Within HSE, a Si vacancy with added H near the interface of pseudomorphic Si0.75Ge0.25 on Si(001) (3.4 Å into the Si from interface 1) (remark: one site in one model; this method missed its lab check) is found to have a Fermi-contact term A_iso for Si-29, atom of highest spin density, q = -2 of -518.0 MHz.

Within HSE, C_i near the interface of nitrided SiO₂ with polar-face 4H-SiC (5.6 Å into the amorphous SiO2 from interface 2, the C face, (000-1), of 4H-SiC against nitrided SiO2, bonded to 2 O + 1 Si at charge +2, bonded to 1 O + 2 Si at charge -2) (remark: one site in one model; its rebonding leaves an atom further out short of a bond; involves a charge that breaks a bond of the interface's own; the defect moves or rebonds away from this site; this method missed its lab check) is found to have a Fermi-contact term A_iso for Si-29, atom of highest spin density, q = -1 of -1136.9 MHz.

Within HSE, interstitial H near the interface of Si3N4 on the polar faces of Al0.25Ga0.75N (2.0 Å into the amorphous Si3N4 from interface 2, the N face, (000-1), of Al0.25Ga0.75N against Si3N4, bonded to 1 N at charge +1, bonded to 1 N at charge -1) (remark: one site in one model; the defect moves or rebonds away from this site; the H stays a proton, with its electrons on the stack's own atoms; this method missed its lab check) is found to have a Fermi-contact term A_iso for Si-29, atom of highest spin density, q = 0 of -909.7 MHz.

Within HSE, a Si dangling bond (backed by three N) with added S near the interface of SiO2 on Si3N4 (6.8 Å into the amorphous Si3N4 from interface 1) (remark: one site in one model; the passivant also bonds to other atoms; its rebonding leaves an atom further out short of a bond; this method missed its lab check) is found to have a Fermi-contact term A_iso for Si-29, atom of highest spin density, q = 0 of -872.6 MHz.

Within HSE, an O vacancy with added H and F near the interface of Si4O5N2 on Si(001) (0.3 Å into the amorphous Si4O5N2 from interface 1) (remark: one site in one model; its depth differs with its charge; this method missed its lab check) is found to have a Fermi-contact term A_iso for Si-29, atom of highest spin density, q = +1 of -263.2 MHz.

nitrogen vacancy near the Si₃N₄/Si(111) interface (0.8 Å into the amorphous Si3N4 from interface 1, at a site bonded to 3 Si) was studied in HSE (remark: one site in one model; this method missed its lab check), where its Fermi-contact term A_iso for Si-29, atom of highest spin density, q = 0 equals -204.1 MHz.

a silicon vacancy near the interface between SiO₂ and Si₀.₇₅Ge₀.₂₅(110) strained to the Si lattice (8.7 Å into the Si0.75Ge0.25 from interface 1, at a site bonded to 3 Ge + 1 Si) was studied in HSE (remark: one site in one model; this method missed its lab check), where its Fermi-contact term A_iso for Si-29, atom of highest spin density, q = -1 equals -426.0 MHz.